Calculated properties

compound & symmetry & case & method & remark & result \\
\hline
4H-carborundum & - & Mg replacing Si complexed with Si on the C site, 4H polytype, charge -1, spin 1/2, on the quasi-cubic site of C and the quasi-cubic site of Si, about C3v symmetry, nucleus: Mg with 4 C at 2.03 to 2.41 Å and 4 Si at 2.40 to 2.64 Å, part of the defect, 2.4 Å from the atom with the most spin & PBEsol on HSE06 geometries & - & C$_{Q}$(²⁵Mg) 18.8 MHz; spin density integrated over the atom's Voronoi cell 0.072 electrons \\
zinc-blende gallium monophosphide & F$\bar{4}$3m, no. 216 & Mg replacing Ga complexed with Zn replacing Ga, charge -1, spin 1/2, about Cs symmetry, nucleus: Mg with 4 P at 2.45 to 2.52 Å, part of the defect, 2.52 Å from the atom with the most spin & HSE06 & probably depends on the cell's size & C$_{Q}$(²⁵Mg) 5.25 MHz; quadrupolar asymmetry parameter η$_{Q}$ 0.28; spin density integrated over the atom's Voronoi cell 0.040 electrons; atomic s spin population ρ$_{s}$ (PAW sphere) -0.001 electrons; p-projected spin magnetization within the atom's PAW sphere 0.007 electrons; N$_{d}$↑ − N$_{d}$↓ in the atom's PAW sphere 0.003 electrons \\
magnesium monoxide (MgO) & Fm$\bar{3}$m, no. 225 & Ga replacing Mg complexed with a missing O atom, charge 0, spin 1/2, about C4v symmetry, nucleus: Mg with 5 O at 2.06 to 2.11 Å, 4.03 Å from the atom with the most spin & HSE06 & - & C$_{Q}$(²⁵Mg) 0.12 MHz; spin density integrated over the atom's Voronoi cell 0.183 electrons; atomic s spin population ρ$_{s}$ (PAW sphere) 0.018 electrons; p-projected spin magnetization within the atom's PAW sphere 0.015 electrons; N$_{d}$↑ − N$_{d}$↓ in the atom's PAW sphere 0.004 electrons \\
hexagonal boron nitride & - & Mg replacing B complexed with a H interstitial defect, at the measured lattice, charge +1, spin 1/2, about C1 symmetry, nucleus: Mg with 4 N at 1.96 to 2.12 Å and 1 H at 2.12 Å, part of the defect, 2.0 Å from the atom with the most spin & r²SCAN on HSE06 geometries & - & C$_{Q}$(²⁵Mg) -11.3 MHz; spin density integrated over the atom's Voronoi cell 0.001 electrons \\
beta-trisilicon tetranitride & P6$_{3}$/m, no. 176 & B replacing Si complexed with Mg replacing Si, charge -2, spin 1/2, about Cs symmetry, nucleus: Mg with 4 N at 1.93 to 2.00 Å, part of the defect, 2.0 Å from the atom with the most spin & PBEsol on HSE06 geometries & - & C$_{Q}$(²⁵Mg) -5.45 MHz; spin density integrated over the atom's Voronoi cell 0.000 electrons \\